Computed values

formula	space group	method	lowest optical-branch frequency at the BZ center (negative for an imaginary mode) [cm⁻¹]
In₄P₃As	P3m1	GFN1-xTB (tight binding)	29.00